| Compound | System | Method | Remark | Transition level above valence band of amorphous InGaZnO4 (+3/+2) [eV] |
|---|---|---|---|---|
| oxygen vacancy with incorporated nitrogen near the interface between amorphous SiO2 and the amorphous InGaZnO4 beneath it | at a depth of 5.6 Å in amorphous SiO2 from interface 1 | TASK | one site in one model; includes a wider rearrangement of the stack; an unsure charge correction; the same calculation in HSE06 missed its lab check | 0.46 |